Computed values

amorphous SiO2 with a surface F density of 4.1 nm⁻², MoCl5 adsorbed, 1.45 nm² supercell, gas pressure 10 Pa by transition-state theory on optB88-vdW//r2SCAN+rVV10 (remark: not checked against measurements; one patch of a glass that a learned potential made; the slab has a lower form) -> common logarithm of the fraction of sites occupied by the intact molecule at equilibrium at 250 °C, disregarding reactions -6.1
Ru (0001), bare, dichlorobis(cyclopentadienyl)hafnium adsorbed on a full inhibitor layer of butanethiol (bound by BuSH → C4H9S* + ½ H2; 5.7 per nm²), less one molecule per cell,, 1.57 nm² supercell, gas pressure 10 Pa by transition-state theory on rev-vdW-DF2//r2SCAN+rVV10 (remark: not checked against measurements; with estimated vibrations) -> common logarithm of the fraction of sites occupied by the intact molecule at equilibrium at 250 °C, disregarding reactions -9.4
a-Si3N4 surface bearing 4.3 NH2 groups and 4.3 NH groups per nm², HfCl4 adsorbed on a full inhibitor layer of 2,2,6,6-tetramethyl-3,5-heptanedione (enol) (bound by Hthd + NH2* → C11H19O2* + NH3; 1.7 per nm²), less one molecule per cell,, 1.16 nm² supercell, gas pressure 10 Pa by transition-state theory on ωB97M-V//r2SCAN+rVV10 (remark: not checked against measurements; one patch of a glass that a learned potential made; the reference layer relaxed to a lower form; the slab has a lower form; with estimated vibrations) -> common logarithm of the fraction of sites occupied by the intact molecule at equilibrium at 250 °C, disregarding reactions 0.0
W (110), bare, MoOF4 adsorbed on a full inhibitor layer of bis(dimethylamino)dimethylsilane (bound by SiMe2(NMe2)2 → SiC4H12N* + C2H6N*; 1.3 per nm²), 1.48 nm² supercell, gas pressure 10 Pa by transition-state theory on r2SCAN+rVV10 (remark: not checked against measurements; with estimated vibrations) -> common logarithm of the fraction of sites occupied by the intact molecule at equilibrium at 400 °C, disregarding reactions -1.4